Calculated properties

We ran PBEsol+D3(BJ) on MgZn4S4Te (space group No. 160) and found that its volume per atom is 21 Å³ per atom.

We ran SevenNet-l3i5 (machine-learned potential) on Ir4P5N3 (space group P1) and found that its volume per atom is 13 Å³ per atom.

When the (110) surface of Zn3Al (space group P4/mmm) (11.8 Å film) is calculated with GGA-PBEsol, the workfunction is 4.5 eV.

We ran vdW-DF-cx on a (010)-oriented surface of Hf3PTe3 (space group No. 11) (9.6 Å film) (remark: doubtful: it includes the strain energy of another functional's geometry) and found that its surface formation energy is 1.2 J m⁻².

When Sb substituting for Sn (next to 6 S) in NbSnS3Se (space group P3m1) (1 in 6) is calculated with rVV10, the substitution energy is 1.0 eV.

We ran MACE-MPA-0 (machine-learned potential) on D022 MoNi3 (space group I4/mmm) and found that its lowest q = 0 optical phonon frequency ν_opt (minus sign if imaginary) is 164.3 1/cm.

When substitutional Al on the Ni site in LaNiSb2 (space group No. 129) (12.5% Al) is calculated with HSE, the electronic DOS in a window of about ±0.4 eV centered on the Fermi energy is 0.373 states/eV per atom.

We ran r²SCAN on a neutral Co-on-Ni antisite defect (site 1 of 2) in CoNi2CuAl4 (space group No. 99) (32-atom cell) and found that its electronic DOS in a window of about ±0.4 eV centered on the Fermi energy is 0.303 states/eV per atom, its spin polarization near the Fermi level is 7.75 %, its total spin magnetic moment of the cell is 3.763 μB and its max. atomic spin moment ms is 1.103 μB.

We ran DFT-LDA on a (010)-oriented surface of InGaP2 (space group No. 8) (10.0 Å film) and found that its computed minimum direct energy gap is 1.178 eV. Experimentally, bulk Ga0.5In0.5P (alloy, F-43m) has a band gap of 1.92 eV (298 K, totally disordered alloy, near 1:1 Ga:In).

When the (100) surface of CaLa2Ni2 (space group Cmmm) (4.1 Å film) is calculated with DFT-LDA, the workfunction is 2.4 eV.

We ran r²SCAN on RhNi3 (space group No. 59) and found that its volume per atom is 11 Å³ per atom.

We ran HLE17 on Mg5SSe4 (space group No. 71) and found that its reciprocal of the direction-averaged inverse hole effective mass is 0.691 m_e.

When a (10-10)-oriented surface of Hf3PtAl3Ge2 (space group No. 189) (11.7 Å film) is calculated with HSE (remark: doubtful: it includes the strain energy of another functional's geometry), the surface formation energy is 1.3 J m⁻².

We ran vdW-DF3-opt1 on Y8CP3S4 (space group No. 166) and found that its electronic DOS in a window of about ±0.4 eV centered on the Fermi energy is 0.278 states/eV per atom.

We ran r²SCAN on In substituting for Al in GaAlB2As4 (space group Amm2) (1 in 4) and found that its unit-cell parameter a is 3.675 angstrom, its cell parameter along the b axis is 7.345 angstrom, its c-axis lattice parameter is 10.86 angstrom, its mean dopant-site bond length (CN = 4) is 2.521 angstrom and its relative change in mean atomic volume is 1.523 %.

When a neutral missing Ca atom in CaIn5O8 (space group No. 216) (56-atom cell, from the pure elements) is calculated with MS0 (remark: doubtful: it includes the strain energy of another functional's geometry), the formation energy E_f is 4.5 eV.

When a (10-11)-oriented surface of Ir4Rh (space group No. 166) (7.0 Å film) is calculated with r2SCAN+SOC, the electronic DOS in a window of about ±0.2 eV centered on the Fermi energy is 1.238 states/eV per atom.

When a (110)-oriented surface of SrY4Se5 (space group No. 12) (7.7 Å film) is calculated with r2SCAN+SOC (remark: doubtful: it includes the strain energy of another functional's geometry), the surface formation energy is 0.9 J m⁻².

When the (010) surface of Au2SnBi2 (space group P21/m) (4.3 Å film) is calculated with r2SCAN+SOC, the computed E_gap is 0.0 eV.

When the (010) surface of Mg2HgS3 (space group Fdd2) (18.2 Å film) is calculated with r²SCAN, the ionisation energy is 6.5 eV.

We ran GGA-PBEsol on a (001)-oriented surface of WPd4 (space group No. 87) (3.8 Å film) and found that its surface formation energy is 2.2 J m⁻².

When substitutional P on the B site in AlB2-type tantalum diboride (1 in 16) is calculated with AM05 (remark: doubtful: it includes the strain energy of another functional's geometry), the substitution energy is 3.9 eV.

We ran r²SCAN on a (101)-oriented surface of MnNi2Ga3 (space group No. 123) (10.5 Å film) and found that its computed E_gap is 0.0 eV.

When a (110)-oriented surface of AlY (space group No. 221) (15.1 Å film) is calculated with DFT-LDA, the electronic DOS in a window of about ±0.2 eV centered on the Fermi energy is 0.506 states/eV per atom.

We ran r²SCAN on substitutional Sb on the Te site (site 1 of 6) in MgCd3Hg2Te6 (space group No. 1) (1 in 12) and found that its unit-cell parameter a is 4.609 angstrom, its cell parameter along the b axis is 8.052 angstrom, its c-axis lattice parameter is 12.21 angstrom, its mean dopant-site bond length (CN = 4) is 2.769 angstrom and its relative change in mean atomic volume is -0.294 %.

When substitutional Hg on the In site (site 1 of 2) in monoclinic indium orthovanadate (space group No. 12) (1 in 4) is calculated with EV93, the total spin magnetic moment of the cell is 0.988 μB and the max. atomic spin moment ms is 0.151 μB.

We ran GGA-PBEsol on SrMgHfZrSb4 (space group No. 2) and found that its volume per atom is 27 Å³ per atom.

When substitutional W on the Nb site in Sc2NbSi2 (space group No. 127) (1 in 6) is calculated with HSE, the electronic DOS in a window of about ±0.4 eV centered on the Fermi energy is 0.525 states/eV per atom.

We ran r²SCAN on a (110)-oriented surface of BaAu2 (space group No. 141) (9.4 Å film) and found that its mean nearest-neighbour distance is 2.937 angstrom, its slab thickness between the outermost nuclei is 7.627 angstrom and its minimum distance between any two atoms is 2.732 angstrom.

When a neutral S-on-Se antisite (next to 1 Hg and 3 Zn) in HgZn3SSe3 (space group P1) (32-atom cell, from the pure elements) is calculated with SevenNet-l3i5 (machine-learned potential), the formation energy E_f is -0.1 eV.

We ran rSCAN on hexagonal Pd2Ge and found that its electronic DOS in a window of about ±0.4 eV centered on the Fermi energy is 0.231 states/eV per atom.

We ran HSE on a neutral W-on-Mo antisite defect in Zr2WMoC4 (space group No. 10) (32-atom cell, from the pure elements) (remark: doubtful: it includes the strain energy of another functional's geometry) and found that its formation energy E_f is 0.0 eV.